Calculated properties

r2SCAN run on V2CO (I41/amd) finished: atomic volume = 9.1 Å³ per atom
r2SCAN run on TaNbAsBi (Pc) finished: atomic volume = 20.3 Å³ per atom
PBEsol run on Sr2Sc2Si2PN5 (P1) finished: atomic volume = 15.0 Å³ per atom
MACE-MPA-0+D3(BJ) (machine-learned potential) run on BeCd3S4 (P-43m) finished: atomic volume = 21.8 Å³ per atom